Compound, Case, Functional, Hirshfeld spin population on the ethylcyclopentadienyl ligand, Hirshfeld spin population ρs(CH₃), Minimum Hirshfeld spin population of an individual coordinated CO, Highest CO ligand spin population (Hirshfeld)
gaseous Ru(EtCp)Me(CO)2⁻, "doublet, anion of: dicarbonyl(ethylcyclopentadienyl)(methyl)ruthenium", ωB97X-D3(BJ), 0.14, 0.01, 0.02, 0.51